| Formula | Theory | Remark | Static relative permittivity |
|---|---|---|---|
| a-Ge–P–Te–Se (15 at.% Ge, 10 at.% P, 35 at.% Te and 40 at.% Se) | DFT-r2SCAN | a learned potential made the glass | 14.7 |
| a-Zn0.64W0.2In0.16Ox | DFT-r2SCAN | a learned potential made the glass | 14.2 |
| amorphous Hf60Lu40 oxide | DFT-r2SCAN | a learned potential made the glass | 18.2 |
| a-Si-La-Zr-O-N (cation ratio Si:La:Zr = 50:40:10, N/(N+O) = 0.2) | DFT-r2SCAN | a learned potential made the glass | 15.1 |
| a-Si-O-N (N/(N+O) = 0.32) | DFT-r2SCAN | a learned potential made the glass | 5.41 |
| a-Zr0.5Ti0.39Nb0.11Ox | DFT-r2SCAN | a learned potential made the glass | 25.3 |
| a-AlSiOx (Al:Si = 88:12) | DFT-r2SCAN | a learned potential made the glass | 7.66 |
| amorphous Si78La22 oxynitride with 35% N | DFT-r2SCAN | a learned potential made the glass | 10.2 |
| a-Zn0.74W0.16Ge0.1Ox | DFT-r2SCAN | a learned potential made the glass | 14.5 |
| a-Zn0.71Si0.19Sn0.1Ox | DFT-r2SCAN | a learned potential made the glass | 11.1 |
| amorphous N46Si46H8 at 2.984 g/cm³ | DFT-r2SCAN | a learned potential made the glass | 9.94 |
| a-Zr0.5Ti0.36La0.14Ox | DFT-r2SCAN | a learned potential made the glass | 25.0 |